## Ag8Cu (space group P-3m1, no. 164)
GFN1-xTB (tight binding) results
remark: without LO-TO splitting
highest phonon wavenumber at q = 0 (without LO–TO splitting): 184 1/cm

## MnFe3Ni8 (space group Fmmm, no. 69)
r2SCAN results
remark: without LO-TO splitting
highest phonon wavenumber at q = 0 (without LO–TO splitting): 334 1/cm

## TiVSi (space group P4/nmm, no. 129)
SevenNet-0 (machine-learned potential) results
remark: without LO-TO splitting
highest phonon wavenumber at q = 0 (without LO–TO splitting): 391 1/cm

## Sr2LuNbO6 (space group C2/m)
MACE-MPA-0 (machine-learned potential) results
remark: without LO-TO splitting
highest phonon wavenumber at q = 0 (without LO–TO splitting): 751 1/cm

## CdSnP2 (cadmium tin phosphide) (space group P-4m2, no. 115)
SevenNet-l3i5 (machine-learned potential) results
remark: without LO-TO splitting
highest phonon wavenumber at q = 0 (without LO–TO splitting): 291 1/cm

## CH3SiNO (space group Pnma, no. 62), under an applied pressure of 4 GPa
MACE-MPA-0+D3(BJ) (machine-learned potential) results
remark: without LO-TO splitting
highest phonon wavenumber at q = 0 (without LO–TO splitting): 2440 1/cm

## InGa3P3Sb (space group P3m1)
r2SCAN results
remark: without LO-TO splitting
highest phonon wavenumber at q = 0 (without LO–TO splitting): 365 1/cm

## Ti2CoPt2Si4 (space group P-3m1, no. 164)
HSE06 results
remark: without LO-TO splitting
highest phonon wavenumber at q = 0 (without LO–TO splitting): 361 1/cm

## C20H12N4S4 (space group C2/c, no. 15), under an applied pressure of 1 GPa
PET-OMat-S+D3(BJ) (machine-learned potential) results
remark: without LO-TO splitting
highest phonon wavenumber at q = 0 (without LO–TO splitting): 3192 1/cm

## Cs2AgAuTe2 (space group P-6m2, no. 187)
PET-MAD-S 1.6 (machine-learned potential) results
remark: without LO-TO splitting
highest phonon wavenumber at q = 0 (without LO–TO splitting): 136 1/cm

## BaPbCl4 (space group P4/mmm, no. 123)
GAM results
remark: without LO-TO splitting
highest phonon wavenumber at q = 0 (without LO–TO splitting): 193 1/cm

## Co5Ni3Pd2 (space group Amm2)
SevenNet-0 (machine-learned potential) results
remark: without LO-TO splitting
highest phonon wavenumber at q = 0 (without LO–TO splitting): 284 1/cm

## Ba2Au2HfS5 (space group C2/m)
PET-MAD-S 1.6 (machine-learned potential) results
remark: without LO-TO splitting
highest phonon wavenumber at q = 0 (without LO–TO splitting): 332 1/cm

## IrNiGe2Si2 (space group R-3m, no. 166)
MACE-MPA-0 (machine-learned potential) results
remark: without LO-TO splitting
highest phonon wavenumber at q = 0 (without LO–TO splitting): 319 1/cm

## ordered Hg0.25Mg0.75S0.5Te0.5 (space group R3m, no. 160)
MACE-MPA-0 (machine-learned potential) results
remark: without LO-TO splitting
highest phonon wavenumber at q = 0 (without LO–TO splitting): 336 1/cm

## TiV2Ga3 (space group Cmmm, no. 65)
MACE-MPA-0 (machine-learned potential) results
remark: without LO-TO splitting
highest phonon wavenumber at q = 0 (without LO–TO splitting): 263 1/cm